Computed values

- aqueous cleavage of the Si-O bond of Si(OH)2-O in the ring Si(OH)2O(SiH2O)4 (a cluster model of SiO2) by HO2⁻ (keeping its O-O bond), associative pathway, 3 additional explicit waters, etchant concentration 1 mol/L: ωB97M-V/SMD//B3LYP-D4 (remark: this method missed its lab check; the change with temperature is unreliable) largest free energy barrier at 80 °C measured from the reactants or any preceding minimum 55.9 kJ/mol, common logarithm of the transition-state theory (TST) rate per bond per second in 1 molar etchant at 80 °C 4.6
- water attack on cluster-modeled SiO₂ (Si(OSiH₃)₂(OH)-OH) with Si-O bond rupture in aqueous solution, 3 additional explicit water molecules, pure water, associative mechanism: ωB97M-V/SMD//B3LYP-D4 (remark: this method missed its lab check; the change with temperature is unreliable) largest free energy barrier at 80 °C measured from the reactants or any preceding minimum 101.2 kJ/mol, log10 of the pseudo-first-order Eyring rate constant per bond in s⁻¹ at 80 °C in pure water -2.1, largest free energy barrier at 160 °C measured from the reactants or any preceding minimum 117.5 kJ/mol, log10 of the pseudo-first-order Eyring rate constant per bond in s⁻¹ at 160 °C in pure water -1.2
- Ge-H oxidation of Ge(GeH₃)(OH)₂-H (Ge cluster model) by H₂O₂(aq), 1 M etchant, +3 explicit H2O, multi-step oxidation: ωB97M-V/SMD//B3LYP-D4 (remark: this method missed its lab check; the change with temperature is unreliable; ωB97M-V's barriers for Ge and SiGe are far above those from measured etch rates) largest free energy barrier at 80 °C measured from the reactants or any preceding minimum 156.7 kJ/mol, common logarithm of the transition-state theory (TST) rate per bond per second in 1 molar etchant at 80 °C -10.3
- reaction of H₃PO₄ with the titanium silicate model compound TiF₃-OSi(OH)₃ to break the Ti–O bond under aqueous conditions, with 3 extra explicit water molecules and 1 M etchant, route where the new group first attaches to the metal: ωB97M-V/SMD//B3LYP-D4 (remark: this method missed its lab check; the change with temperature is unreliable; the metal has fewer neighbors than in many solids, so may react far more easily than its film; the metal may hold too few waters; ωB97M-V's barriers on metals are below measured ones; forms with a further bridge, which can be much lower, were left out) largest free energy barrier at 80 °C measured from the reactants or any preceding minimum 54.5 kJ/mol, common logarithm of the transition-state theory (TST) rate per bond per second in 1 molar etchant at 80 °C 4.8, largest free energy barrier at 160 °C measured from the reactants or any preceding minimum 55.9 kJ/mol, common logarithm of the transition-state theory (TST) rate per bond per second in 1 molar etchant at 160 °C 6.2
- Si-O bond breaking by H₃PO₄(aq) plus H₃O⁺(aq) in SiO₂ modeled as a Si(OH)F₂-OSiH₃ cluster, microsolvated by 3 additional H2O, c(preassociated etchant) = 1 mol/L, associative path: ωB97M-V/SMD//B3LYP-D4 (remark: this method missed its lab check; the change with temperature is unreliable) largest free energy barrier at 80 °C measured from the reactants or any preceding minimum 75.6 kJ/mol, log10 of the Eyring rate constant per bond (s⁻¹) at 80 °C and 1 M preassociated etchant 1.7, largest free energy barrier at 160 °C measured from the reactants or any preceding minimum 92.5 kJ/mol, log10 of the Eyring rate constant per bond (s⁻¹) at 160 °C and 1 M preassociated etchant 1.8
- wet-chemical oxidation of the Ge–Ge bond in the germanium model Ge(GeH₃)(OH)₂-GeH₃ with aqueous H₂SO₅ as the oxidant, 3 extra waters included explicitly, relative to the preassociated etchant at 1 M, multistep oxidation path: ωB97M-V/SMD//B3LYP-D4 (remark: this method missed its lab check; the change with temperature is unreliable; probably too high, as this functional overestimates saddles with a long O-O bond; ωB97M-V's barriers for Ge and SiGe are far above those from measured etch rates) largest free energy barrier at 80 °C measured from the reactants or any preceding minimum 112.5 kJ/mol, log10 of the Eyring rate constant per bond (s⁻¹) at 80 °C and 1 M preassociated etchant -3.8, largest free energy barrier at 130 °C measured from the reactants or any preceding minimum 121.9 kJ/mol, log10 of the Eyring rate constant per bond (s⁻¹) at 130 °C and 1 M preassociated etchant -2.9
- the aqueous cleavage of the Ge-Ge bond of Ge(GeH3)(OH)2-GeH3 (a cluster model of germanium) by OH⁻, 4 further explicit waters, etchant at 1 mol/L, associative path: ωB97M-V/SMD//B3LYP-D4 (remark: this method missed its lab check; the change with temperature is unreliable; ωB97M-V's barriers for Ge and SiGe are far above those from measured etch rates) largest free energy barrier at 80 °C measured from the reactants or any preceding minimum 79.4 kJ/mol, common logarithm of the transition-state theory (TST) rate per bond per second in 1 molar etchant at 80 °C 1.1
- Si-N bond breaking by acid hydrolysis (H₃O⁺ in water, Si3N4 cluster model SiF₃-N(SiH₃)₂), no extra explicit waters, [etchant] = 1 mol/L, by an associative mechanism: ωB97M-V/SMD//B3LYP-D4 (remark: this method missed its lab check; the change with temperature is unreliable; with so few waters the barrier may be far off; ωB97M-V's Si-N barriers are far below those from measured etch rates) largest free energy barrier at 80 °C measured from the reactants or any preceding minimum 101.1 kJ/mol, common logarithm of the transition-state theory (TST) rate per bond per second in 1 molar etchant at 80 °C -2.1, largest free energy barrier at 160 °C measured from the reactants or any preceding minimum 111.5 kJ/mol, common logarithm of the transition-state theory (TST) rate per bond per second in 1 molar etchant at 160 °C -0.5
- Si-Ge bond breaking by F⁻(aq) in SiGe modeled as a SiHF₂-GeH₃ cluster, associative pathway, 3 additional explicit waters, etchant concentration 1 mol/L: ωB97M-V/SMD//B3LYP-D4 (remark: this method missed its lab check; the change with temperature is unreliable; ωB97M-V's barriers for Ge and SiGe are far above those from measured etch rates) largest free energy barrier at 80 °C measured from the reactants or any preceding minimum 44.9 kJ/mol, common logarithm of the transition-state theory (TST) rate per bond per second in 1 molar etchant at 80 °C 6.2
- the aqueous oxidation of the Ge-Ge bond of Ge(GeH3)2(OH)-GeH3 (a cluster model of germanium) by H2O2 with NH3, 3 further explicit waters, etchant at 1 mol/L, its parts already together, multistep oxidation: ωB97M-V/SMD//B3LYP-D4 (remark: this method missed its lab check; the change with temperature is unreliable; ωB97M-V's barriers for Ge and SiGe are far above those from measured etch rates) largest free energy barrier at 80 °C measured from the reactants or any preceding minimum 119.1 kJ/mol, log10 of the Eyring rate constant per bond (s⁻¹) at 80 °C and 1 M preassociated etchant -4.7
- Zn-Se bond breaking by HF(aq) in ZnSe modeled as a Zn(OH)(H₂O)₂-SeH cluster, with 3 extra explicit water molecules and 1 M etchant, route where the new group first attaches to the metal: ωB97M-V/SMD//B3LYP-D4 (remark: this method missed its lab check; the change with temperature is unreliable; the metal has fewer neighbors than in many solids, so may react far more easily than its film; the metal may hold too few waters; ωB97M-V's barriers on metals are below measured ones) largest free energy barrier at 80 °C measured from the reactants or any preceding minimum 60.1 kJ/mol, common logarithm of the transition-state theory (TST) rate per bond per second in 1 molar etchant at 80 °C 4.0
- the aqueous oxidation of the Ge-H bond of GeH2(GeH3)-H (a cluster model of germanium) by peracetic acid with HF, 3 further explicit waters, etchant at 1 mol/L, its parts already together, one-step oxidation: ωB97M-V/SMD//B3LYP-D4 (remark: this method missed its lab check; the change with temperature is unreliable; B3LYP-D4 and ωB97M-V disagree, so the saddle may be misplaced; probably too high, as this functional overestimates saddles with a long O-O bond; ωB97M-V's barriers for Ge and SiGe are far above those from measured etch rates) largest free energy barrier at 80 °C measured from the reactants or any preceding minimum 140.1 kJ/mol, log10 of the Eyring rate constant per bond (s⁻¹) at 80 °C and 1 M preassociated etchant -7.9
- the aqueous oxidation of the Si-Si bond of Si(SiH3)(OH)2-SiH3 (a cluster model of silicon) by H2O2, 4 further explicit waters, etchant at 1 mol/L, multistep oxidation: ωB97M-V/SMD//B3LYP-D4 (remark: this method missed its lab check; the change with temperature is unreliable) largest free energy barrier at 80 °C measured from the reactants or any preceding minimum 100.4 kJ/mol, common logarithm of the transition-state theory (TST) rate per bond per second in 1 molar etchant at 80 °C -2.0
- aqueous cleavage of the Si-O bond of SiF-O at a corner of the prism Si6O9, on the edge between its two triangles, whose other corners bear H (a cluster model of SiO2) by acid hydrolysis with H3O⁺, associative pathway, 3 additional explicit waters, etchant concentration 1 mol/L: ωB97M-V/SMD//B3LYP-D4 (remark: this method missed its lab check; the change with temperature is unreliable; a structure keeps a stray imaginary mode; probably too high, as the hydronium must stay beside the bond) largest free energy barrier at 80 °C measured from the reactants or any preceding minimum 113.5 kJ/mol, common logarithm of the transition-state theory (TST) rate per bond per second in 1 molar etchant at 80 °C -3.9, largest free energy barrier at 160 °C measured from the reactants or any preceding minimum 130.1 kJ/mol, common logarithm of the transition-state theory (TST) rate per bond per second in 1 molar etchant at 160 °C -2.7
- H₃PO₄-assisted hydrolysis of the Si–N bond in the SiCN cluster model Si(OH)₃-N(CH₃)₂ in aqueous solution, associative pathway, 3 additional explicit waters, etchant concentration 1 mol/L: ωB97M-V/SMD//B3LYP-D4 (remark: this method missed its lab check; the change with temperature is unreliable; ωB97M-V's Si-N barriers are far below those from measured etch rates) largest free energy barrier at 80 °C measured from the reactants or any preceding minimum 17.7 kJ/mol, common logarithm of the transition-state theory (TST) rate per bond per second in 1 molar etchant at 80 °C 10.3, largest free energy barrier at 160 °C measured from the reactants or any preceding minimum 23.9 kJ/mol, common logarithm of the transition-state theory (TST) rate per bond per second in 1 molar etchant at 160 °C 10.1
- Ge(SiH₃)₃-H + H₂SO₅ reaction (aqueous Ge-H oxidation, cluster model of SiGe), 1 mol dm⁻³ preassociated etchant, 3 further water molecules treated explicitly, oxidation in one elementary step: ωB97M-V/SMD//B3LYP-D4 (remark: this method missed its lab check; the change with temperature is unreliable; B3LYP-D4 and ωB97M-V disagree, so the saddle may be misplaced; probably too high, as this functional overestimates saddles with a long O-O bond; ωB97M-V's barriers for Ge and SiGe are far above those from measured etch rates) largest free energy barrier at 80 °C measured from the reactants or any preceding minimum 134.8 kJ/mol, log10 of the Eyring rate constant per bond (s⁻¹) at 80 °C and 1 M preassociated etchant -7.1, largest free energy barrier at 130 °C measured from the reactants or any preceding minimum 143.1 kJ/mol, log10 of the Eyring rate constant per bond (s⁻¹) at 130 °C and 1 M preassociated etchant -5.6
- the aqueous oxidation of the Ge-Si bond of Ge(OH)3-SiH3 (a cluster model of SiGe) by H2O2 with F⁻, 3 further explicit waters, etchant at 1 mol/L, its parts already together, multistep oxidation: ωB97M-V/SMD//B3LYP-D4 (remark: this method missed its lab check; the change with temperature is unreliable; B3LYP-D4 and ωB97M-V disagree, so the saddle may be misplaced; ωB97M-V's barriers for Ge and SiGe are far above those from measured etch rates) largest free energy barrier at 80 °C measured from the reactants or any preceding minimum 88.9 kJ/mol, log10 of the Eyring rate constant per bond (s⁻¹) at 80 °C and 1 M preassociated etchant -0.3